DFT results

compound  symmetry  case  theory  remark  result
La4Mg3Zn  P4/mmm, #123  neutral Zn vacancy defect, 32-atom cell  r²SCAN+SOC  -  density of states within about 0.4 eV of the Fermi level 0.992 states/eV per atom
AgPt2Se4  I41/amd, #141  N replacing Se, 1 in 16  HISS  -  density of states within about 0.4 eV of the Fermi level 0.337 states/eV per atom
As2MnY6  P31m, #157  Ga replacing As, 1 in 6  HSE06  -  density of states within about 0.4 eV of the Fermi level 0.385 states/eV per atom; spin polarisation near the Fermi level 20.89 %; net spin moment of the cell 3.77 μB; largest spin moment on one atom 3.922 μB
Hf2N4Ti3  P-3m1, #164  C replacing N (site 2 of 2), 1 in 16  HSE06  -  density of states within about 0.4 eV of the Fermi level 0.317 states/eV per atom
N9Ta16V2  C2/m, #12  middle pair  optB88-vdW  -  density of states within about 0.4 eV of the Fermi level 0.435 states/eV per atom
CSn  C2/m, #12  -  SG4  -  density of states within about 0.4 eV of the Fermi level 0.279 states/eV per atom
S2Se2SnTa  P-3m1, #164  Sb replacing S, 1 in 8  OFR2  -  density of states within about 0.4 eV of the Fermi level 0.373 states/eV per atom
Al5NiPt4  Cmmm, #65  -  r2SCAN  -  density of states within about 0.4 eV of the Fermi level 0.356 states/eV per atom
CrMnV2  P4/mmm, #123  Mo replacing Mn, 1 in 8  PBEsol  -  density of states within about 0.4 eV of the Fermi level 0.674 states/eV per atom
AgCu2Se4Sn  I-42m, #121  neutral Sn vacancy defect, 32-atom cell  HSE06  doubtful: the run may have ended in a false, metastable or unconverged electronic or spin state  density of states within about 0.4 eV of the Fermi level 0.509 states/eV per atom
In3Pd2  P-3m1, #164  Nb replacing Pd, 1 in 12  HSE06  -  density of states within about 0.4 eV of the Fermi level 0.292 states/eV per atom
AgCa2  Pnma, #62  -  optPBE-vdW  -  density of states within about 0.4 eV of the Fermi level 0.841 states/eV per atom
Hf6N5  C2/m, #12  neutral Hf interstitial, 33-atom cell  r2SCAN  -  density of states within about 0.4 eV of the Fermi level 0.351 states/eV per atom
CuNiPdSn  Pmmm, #47  -  TASK  -  density of states within about 0.4 eV of the Fermi level 0.398 states/eV per atom
Sc5GeTe5  P-1  I substituting for Te (site 3 of 3), 1 in 15  PBEsol  -  density of states within about 0.4 eV of the Fermi level 0.341 states/eV per atom
ZrTe3  P21/m  -  r²SCAN+D3(BJ)+SOC  -  density of states within about 0.4 eV of the Fermi level 0.275 states/eV per atom
MnNi5Pt6  P2/m, #10  -  HSE06  -  density of states within about 0.4 eV of the Fermi level 0.322 states/eV per atom; spin polarisation near the Fermi level -30.04 %; largest spin moment on one atom 4.167 μB
monoclinic Pt3Si  -  As replacing Si, 1 in 8  vdW-DF3-opt1  -  density of states within about 0.4 eV of the Fermi level 0.343 states/eV per atom
Ag2AuIn2Pd2  C2/m, #12  neutral B interstitial, 28-atom cell  r2SCAN  -  density of states within about 0.4 eV of the Fermi level 0.283 states/eV per atom
Ca5Ge3H  I4/mcm, #140  neutral H interstitial, 36-atom cell  r²SCAN+SOC  -  density of states within about 0.4 eV of the Fermi level 0.432 states/eV per atom
Cu8Mg3Sr  P3m1, #156  Ni replacing Cu (next to 6 Cu, 3 Mg and 3 Sr), 1 in 24  HSE06  -  density of states within about 0.4 eV of the Fermi level 0.269 states/eV per atom
orthorhombic P2W  -  Sb replacing W, 1 in 12  r2SCAN  -  density of states within about 0.4 eV of the Fermi level 0.235 states/eV per atom
Al4NbNi2Ta  Cm, #8  -  HSE06  -  density of states within about 0.4 eV of the Fermi level 0.531 states/eV per atom
rocksalt CTi  Fm-3m, #225  Cr replacing Ti, 12.5% Cr  HSE06  -  density of states within about 0.4 eV of the Fermi level 0.239 states/eV per atom; spin polarisation near the Fermi level 58.77 %; net spin moment of the cell 2.286 μB; largest spin moment on one atom 2.257 μB